* Zr2O [P-3m1, trigonal]: r2SCAN density of electronic states g(E) within roughly 0.2 eV on either side of the Fermi level 0.291 states/eV per atom, Fermi velocity averaged over the Fermi surface 5.595 10⁵ m/s, arithmetic mean of the Voigt and Reuss shear moduli 96.25 GPa, isotropic Young's modulus in the Voigt–Reuss–Hill (VRH) scheme 243.3 GPa, single-crystal elastic constant C11 309.1 GPa, single-crystal elastic constant C12 88.81 GPa